At the r2SCAN+rVV10 level, a Si dangling bond (backed by two Si and one Ge) near the interface of HfO2/SiO2 on Si0.75Ge0.25(001) strained to Si (0.4 Å into the Si0.75Ge0.25 from interface 1, the upper (001) face of Si0.75Ge0.25 against SiO2, total charge 0, reaction: among the atoms of Si• + HF, a step that breaks Ge-Si, Hf-F and O-H and forms Si-F and Si-H) (remark: one path at one site in one model; not checked against measurements) shows a relative energy of the initial state (zero: separated neutral dangling bond and HF gas molecule) of -2.06 eV, a final-state energy on the reaction path, measured from the unreacted neutral dangling bond and isolated HF of -1.25 eV and an asymptotic reaction energy (separated reactants to separated products) of 0.15 eV.
At the HSE level, an O_3≡Si• defect near the SiO$_2$/Si(001) interface (model 2) (2.6 Å into the amorphous SiO2 from interface 1, total charge 0, reaction: Si• + HF → Si-F + H) (remark: one path at one site in one model; the released atom ends up bonded, not free; may include a change elsewhere in the stack; the reactants have a lower arrangement; not checked against measurements) shows a relative energy of the initial state (zero: separated neutral dangling bond and HF gas molecule) of 0.39 eV.
At the LC-ωPBE level, a dangling-bond center As2O≡In• near the interface between HfO$_2$ and an In-terminated InAs(001) substrate (0.3 Å into the InAs from interface 1, the upper cation-terminated (001) face of InAs against HfO2, total charge 0, reaction: In• + HF → In-F + H) (remark: one path at one site in one model; the start was held apart, and is no minimum; the released atom ends up bonded, not free; the path dips below its start; not checked against measurements) shows a relative energy of the initial state (zero: separated neutral dangling bond and HF gas molecule) of -0.04 eV.
At the r²SCAN level, a Ga DB backed by three N atoms near the interface of SiO$_2$ with the polar faces of Al$_{0.25}$Ga$_{0.75}$N (0.6 Å into the Al0.25Ga0.75N from interface 1, the metal face, (0001), of Al0.25Ga0.75N against SiO2, total charge 0, reaction: Ga• + HF → Ga-F + H) (remark: one path at one site in one model; the released atom ends up bonded, not free; an end point may not be fully relaxed; not checked against measurements) shows a relative energy of the initial state (zero: separated neutral dangling bond and HF gas molecule) of -0.63 eV and an asymptotic reaction energy (separated reactants to separated products) of -0.33 eV.
According to r2SCAN+rVV10, a Si_3≡C• defect near the interface of SiO$_2$ on the polar faces of 4H-SiC (0.8 Å into the 4H-SiC from interface 2, the C face, (000-1), of 4H-SiC against SiO2, total charge 0, reaction: C• + HF → C-F + H) (remark: one path at one site in one model; not checked against measurements) has a relative energy of the initial state (zero: separated neutral dangling bond and HF gas molecule) of -0.45 eV, a TS energy referenced to the separated reactants, neutral dangling bond and gas-phase HF of 2.67 eV, a final-state energy on the reaction path, measured from the unreacted neutral dangling bond and isolated HF of 2.07 eV and an asymptotic reaction energy (separated reactants to separated products) of 2.22 eV.
At the r²SCAN level, Si dangling-bond defect of the Si_2O≡Si type near the interface of HfO$_2$ on Si(001) (0.4 Å into the Si from interface 1, the upper (001) face of Si against HfO2, total charge 0, reaction: Si• + HF → Si-F + H) (remark: one path at one site in one model; the released atom ends up bonded, not free; an end point may not be fully relaxed; the reactants have a lower arrangement; not checked against measurements) shows a relative energy of the initial state (zero: separated neutral dangling bond and HF gas molecule) of -0.06 eV.
At the r2SCAN+rVV10 level, a Ga dangling bond back-bonded to three N atoms near the Al$_2$SiO$_5$/GaN(0001) interface (0.9 Å into the GaN from interface 1, the Ga face, (0001), of GaN against Al2SiO5, total charge 0, reaction: Ga• + HF → Ga-F + H) (remark: one path at one site in one model; the start is hardly a minimum; not checked against measurements) shows a relative energy of the initial state (zero: separated neutral dangling bond and HF gas molecule) of 0.95 eV.
According to HSE, an unsaturated bond on a Si atom bonded to three O atoms, close to the interface of SiO$_2$ on Si$_{0.75}$Ge$_{0.25}$(110) strained to match Si (4.3 Å into the amorphous SiO2 from interface 2, total charge 0, reaction: Si• + HF → Si-F + H) (remark: one path at one site in one model; not checked against measurements) has a relative energy of the initial state (zero: separated neutral dangling bond and HF gas molecule) of 0.08 eV, a TS energy referenced to the separated reactants, neutral dangling bond and gas-phase HF of 0.88 eV, a final-state energy on the reaction path, measured from the unreacted neutral dangling bond and isolated HF of -0.85 eV and an asymptotic reaction energy (separated reactants to separated products) of -0.96 eV.
At the LC-ωPBE level, a Ge dangling bond backed by two O and one Ge near the GeO$_2$/Ge(001) interface (model 2) (1.1 Å into the amorphous GeO2 from interface 1, total charge 0, reaction: Ge• + HF → Ge-F + H) (remark: one path at one site in one model; an end point may not be fully relaxed; the path dips below its start; not checked against measurements) shows a relative energy of the initial state (zero: separated neutral dangling bond and HF gas molecule) of -0.06 eV.
At the HISS level, a Ga dangling bond back-bonded to three As atoms near the HfO$_2$/GaAs(110) interface (1.0 Å into the GaAs from interface 2, the lower (110) face of GaAs against HfO2, total charge 0, reaction: Ga• + HF → Ga-F + H) (remark: one path at one site in one model; the released atom ends up bonded, not free; not checked against measurements) shows a relative energy of the initial state (zero: separated neutral dangling bond and HF gas molecule) of 0.24 eV, a final-state energy on the reaction path, measured from the unreacted neutral dangling bond and isolated HF of -0.78 eV and an asymptotic reaction energy (separated reactants to separated products) of 0.43 eV.
According to r2SCAN+rVV10, threefold-coordinated Si with back bonds to one Ge, one O and one Si near the interface of HfO$_2$/SiO$_2$ on Si-strained Si$_{0.5}$Ge$_{0.5}$(001) (0.7 Å into the Si0.5Ge0.5 from interface 1, the upper (001) face of Si0.5Ge0.5 against SiO2, total charge 0, reaction: Si• + HF → Si-F + H) (remark: one path at one site in one model; the released atom ends up bonded, not free; not checked against measurements) has a relative energy of the initial state (zero: separated neutral dangling bond and HF gas molecule) of -0.37 eV, a TS energy referenced to the separated reactants, neutral dangling bond and gas-phase HF of 0.62 eV, a final-state energy on the reaction path, measured from the unreacted neutral dangling bond and isolated HF of -1.09 eV and an asymptotic reaction energy (separated reactants to separated products) of -0.23 eV.
At the LC-ωPBE level, a Si DB backed by three N atoms near the interface of Si$_3$N$_4$ with the polar faces of GaN (5.1 Å into the amorphous Si3N4 from interface 2, the N face, (000-1), of GaN against Si3N4, total charge 0, reaction: Si• + HF → Si-F + H) (remark: one path at one site in one model; the start was held apart, and is no minimum; the path dips below its start; not checked against measurements) shows a relative energy of the initial state (zero: separated neutral dangling bond and HF gas molecule) of -0.13 eV.
At the r2SCAN+rVV10 level, an unsaturated As bond with As, Ga and In back-bonds, one each, near the interface of Al$_2$O$_3$ on As-terminated In$_{0.5}$Ga$_{0.5}$As(001) (1.4 Å into the In0.5Ga0.5As from interface 2, the lower As-terminated (001) face of In0.5Ga0.5As against Al2O3, total charge 0, reaction: among the atoms of As• + HF, a step that breaks As-H and forms As-H) (remark: one path at one site in one model; not checked against measurements) shows a relative energy of the initial state (zero: separated neutral dangling bond and HF gas molecule) of -1.63 eV and an asymptotic reaction energy (separated reactants to separated products) of 1.81 eV.
At the LC-ωPBE level, an As DB (backed by 2 Ga) near the Al$_2$O$_3$/GaAs(001) interface (As-terminated GaAs) (0.7 Å into the GaAs from interface 1, the upper As-terminated (001) face of GaAs against Al2O3, total charge 0, reaction: among the atoms of As• + HF, a step that breaks As-As, O-Al and F-H and forms As-H, As-As and Al-F) (remark: one path at one site in one model; an end point may not be fully relaxed; may include a change elsewhere in the stack; not checked against measurements) shows a relative energy of the initial state (zero: separated neutral dangling bond and HF gas molecule) of -0.16 eV and an asymptotic reaction energy (separated reactants to separated products) of 0.08 eV.
According to HISS, Si_2O≡Si dangling bond near the interface in Si(001)/SiO$_2$/HfO$_2$ (0.6 Å into the Si from interface 1, the upper (001) face of Si against SiO2, total charge 0, reaction: Si• + HF → Si-F + H) (remark: one path at one site in one model; the molecule starts bonded to another atom; the released atom ends up bonded, not free; not checked against measurements) has a relative energy of the initial state (zero: separated neutral dangling bond and HF gas molecule) of -0.91 eV.
According to HSE, a Si3≡Si• dangling bond near the Al$_2$O$_3$/Si(001) interface (0.5 Å into the Si from interface 2, the lower (001) face of Si against Al2O3, total charge 0, reaction: Si• + HF → Si-F + H) (remark: one path at one site in one model; the released atom ends up bonded, not free; an end point may not be fully relaxed; the path dips below its start; not checked against measurements) has a relative energy of the initial state (zero: separated neutral dangling bond and HF gas molecule) of -0.24 eV.
According to r2SCAN+rVV10, a Ga DB backed by three N atoms near the interface of SiO$_2$ with the polar faces of GaN (0.7 Å into the GaN from interface 1, the Ga face, (0001), of GaN against SiO2, total charge 0, reaction: among the atoms of Ga• + HF, a step that breaks N-Ga, Ga-F and O-H and forms Ga-H, Ga-F and Ga-O) (remark: one path at one site in one model; not checked against measurements) has a relative energy of the initial state (zero: separated neutral dangling bond and HF gas molecule) of -1.50 eV, a final-state energy on the reaction path, measured from the unreacted neutral dangling bond and isolated HF of -0.31 eV and an asymptotic reaction energy (separated reactants to separated products) of 0.50 eV.
According to HISS, a Si dangling bond (backed by two Si and one Ge) near the interface of SiO2 on Si0.5Ge0.5(001) strained to Si (0.8 Å into the Si0.5Ge0.5 from interface 2, total charge 0, reaction: Si• + HF → Si-F + H) (remark: one path at one site in one model; the bonds that change differ from those named; the released atom ends up bonded, not free; not checked against measurements) has a relative energy of the initial state (zero: separated neutral dangling bond and HF gas molecule) of 0.01 eV, a TS energy referenced to the separated reactants, neutral dangling bond and gas-phase HF of 1.51 eV, a final-state energy on the reaction path, measured from the unreacted neutral dangling bond and isolated HF of -0.67 eV and an asymptotic reaction energy (separated reactants to separated products) of 0.32 eV.
According to r2SCAN+rVV10, a Si DB backed by three N atoms near the interface of Si$_3$N$_4$ with the polar faces of Al$_{0.25}$Ga$_{0.75}$N (1.0 Å into the amorphous Si3N4 from interface 2, the N face, (000-1), of Al0.25Ga0.75N against Si3N4, total charge 0, reaction: Si• + HF → Si-F + H) (remark: one path at one site in one model; the released atom ends up bonded, not free; the start was held apart, and is no minimum; not checked against measurements) has a relative energy of the initial state (zero: separated neutral dangling bond and HF gas molecule) of -0.74 eV.